* InGaZnO$_{4}$ in a low-density amorphous state at 5.53 g/cm³, Ga atom (bonded to 4 O; 2.07 Å from the defect) at an O vacancy (charge +2; the missing O was bonded to 3 In and 1 Ga; nearest metals Ga at 2.1 Å, In at 2.3 Å, In at 2.6 Å, In at 2.6 Å and Ga at 3.3 Å): r²SCAN (remark: such values missed their lab check; a learned potential made the glass; includes a lasting rearrangement of the glass) ⁷¹Ga QCC (C_Q) 23.7 MHz, electric field gradient asymmetry parameter 0.80